Be2 Cl6 Cs1 K1 (space group C2/c) by r2SCAN+rVV10 -> electron effective mass at 18° from [10−1] 0.47 m0, conduction-band effective mass along b 0.53 m0, electron effective mass at 6° from [101] 0.56 m0
In2 Mo1 Ti5 (space group I4/mmm) by r²SCAN -> electronic DOS at the Fermi energy 0.59 per eV per atom
Cr1 Te3 (space group P21/c) by r2SCAN+rVV10 -> elastic stiffness constant C46 -11.4 GPa
Ge1 Ta5 (space group Cmmm) by r²SCAN -> absorptive part of the interband relative permittivity at 0.5 eV 75, absorptive part of the interband relative permittivity at 0.75 eV 59, absorptive part of the interband relative permittivity at 1 eV 43, absorptive part of the interband relative permittivity at 1.25 eV 38, absorptive part of the interband relative permittivity at 1.5 eV 31, absorptive part of the interband relative permittivity at 2 eV 27
Al3 Cu1 Pd4 (space group P4/mmm) by r²SCAN -> closest Pd–Al contact distance 2.57 Å, closest Pd–Cu contact distance 2.63 Å
La1 O12 Pd3 Rh4 (space group Im-3) by r²SCAN -> magnetization 0.044 T, spin polarization at EF -32 %
Ca1 Fe1 O6 Sn1 Sr1 (space group F-43m) by r2SCAN+U -> absorptive part of the interband relative permittivity at 0.5 eV 24, absorptive part of the interband relative permittivity at 0.75 eV 7.8, absorptive part of the interband relative permittivity at 1 eV 3.6, absorptive part of the interband relative permittivity at 1.25 eV 5.3, absorptive part of the interband relative permittivity at 1.5 eV 3.4, absorptive part of the interband relative permittivity at 2 eV 1.4
Ac1 Al1 O6 Os1 (space group P312) by r²SCAN -> 3p orbital population per Al atom (occupied states) 0.6, occupied Al 3p band center relative to the valence band maximum -5.06 eV, 6d orbital population per Ac atom (occupied states) 0.9, occupied Ac 6d band center relative to the valence band maximum -4.15 eV, 5f orbital population per Ac atom (occupied states) 0.4, occupied Ac 5f band center relative to the valence band maximum -3.56 eV
trigonal Li2ZrF6 by HSE06 -> calculated VBM–CBM gap 9.0 eV
CuAl5Se8 (space group F-43m) by r²SCAN -> formation enthalpy -0.9 eV/atom
Rh2PtIn (space group I-4m2) by r²SCAN -> N(EF) with SOC 0.77 per eV per atom
Ag1 La2 Pd3 Sn4 (space group P-4m2) by r²SCAN -> average atomic basin volume of lanthanum from Bader analysis 23.9 Å^3, average atomic basin volume of palladium from Bader analysis 23.0 Å^3, average atomic basin volume of silver from Bader analysis 21.4 Å^3, average atomic basin volume of tin from Bader analysis 23.2 Å^3
rhombohedral CsGeCl3 (space group R3m) by r2SCAN+rVV10 -> pressure derivative of the band gap -491 meV/GPa, calculated derivative of the band gap with respect to ln V 7.35 eV, calculated hydrostatic deformation potential of the lowest direct gap (dE/d ln V) 7.35 eV, bulk modulus (K) 15.0 GPa
Mg1 Pt2 Sc2 (space group P4/mbm) by r²SCAN -> N(EF) with SOC 0.72 per eV per atom, cohesive energy including spin-orbit coupling 5.07 eV/atom
As4 Cl1 Cu1 S3 (space group Pbcm) by r2SCAN+rVV10 -> elastic stiffness constant C44 10.1 GPa, elastic stiffness constant C55 10.8 GPa, elastic stiffness constant C66 7.4 GPa
C1 Ga1 Nb1 Sc1 (space group P-6m2) by r²SCAN -> width of the photon-energy range with hyperbolic dispersion 0.02 eV, interband ε2 averaged over 800–2500 nm 22